amorphous SiO₂ with 4.1×10¹⁴ OH/cm², reaction Mo(CO)6 → Mo(CO)5* + CO at a full inhibitor layer of trimethoxy(propyl)silane (bound by Si(nPr)(OMe)3 + H* → SiC5H13O2* + CH4O; 2.8 per nm²), 1.45 nm² periodic slab, gas held at 10 Pa
functional: transition-state theory on optB88-vdW//r2SCAN+rVV10
remark: not checked against measurements; from a constrained structure, not a true saddle; one patch of a glass that a learned potential made; the final products' energy is unknown; the slab has a lower form; with estimated vibrations
log10 of net reaction events per site per second at 150 °C, disregarding competing reactions: -39.0
log10 of net reaction events per site per second at 250 °C, disregarding competing reactions: -31.6
log10 of net reaction events per site per second at 350 °C, disregarding competing reactions: -26.6